{"formula": "Mg2AsI", "sg": "R3m", "xc": "r2SCAN", "ΔE_f [eV atom⁻¹]": -0.80}
{"formula": "rhombohedral Al2InGaSe6", "sg": "R3", "xc": "MACE-MPA-0 (machine-learned potential)", "ΔE_f [eV atom⁻¹]": -0.58}
{"formula": "trigonal Ru2CoNi", "sg": "P3m1", "xc": "PBE", "ΔE_f [eV atom⁻¹]": 0.11}
{"formula": "TaRuRhAl", "sg": "P4mm", "xc": "PBEsol", "ΔE_f [eV atom⁻¹]": -0.66}
{"formula": "TlZnCoF6", "sg": "P-31c", "xc": "PBE+U", "ΔE_f [eV atom⁻¹]": -2.24}
{"formula": "InPb2NbO6", "sg": "P4/mmm", "xc": "PBE", "remark": "doubtful: it includes the strain energy of another functional's geometry", "ΔE_f [eV atom⁻¹]": -1.70}
{"formula": "orthorhombic Na4Au2CS", "sg": "Amm2", "xc": "revTPSS", "remark": "doubtful: it includes the strain energy of another functional's geometry", "ΔE_f [eV atom⁻¹]": -0.10}
{"formula": "InAlSn4N2", "sg": "P-6m2", "xc": "SevenNet-0 (machine-learned potential)", "ΔE_f [eV atom⁻¹]": 0.26}
{"formula": "Heusler LiAg2Sn", "sg": "Fm-3m", "xc": "SevenNet-l3i5 (machine-learned potential)", "ΔE_f [eV atom⁻¹]": -0.24}
{"formula": "orthorhombic W2TeO9", "sg": "Cmmm", "xc": "PBE", "ΔE_f [eV atom⁻¹]": -1.68}
{"formula": "orthorhombic BaZrGe2O7", "sg": "Imma", "xc": "PBE", "remark": "doubtful: it includes the strain energy of another functional's geometry", "ΔE_f [eV atom⁻¹]": -2.21}
{"formula": "rhombohedral Ti4C3", "sg": "R-3m", "xc": "PBE", "ΔE_f [eV atom⁻¹]": -0.56}
{"formula": "hexagonal ordered Hg0.5Zn0.5S", "sg": "P63mc", "xc": "r2SCAN+SOC", "ΔE_f [eV atom⁻¹]": -0.59}
{"formula": "Cs5RbBr6", "sg": "P-3m1", "xc": "SevenNet-0 (machine-learned potential)", "ΔE_f [eV atom⁻¹]": -1.90}
{"formula": "tetragonal Ca2CoAg", "sg": "P4/mmm", "xc": "optB88-vdW", "ΔE_f [eV atom⁻¹]": -0.02}
{"formula": "trigonal TiMoN2", "sg": "P3m1", "xc": "PBE", "ΔE_f [eV atom⁻¹]": -0.76}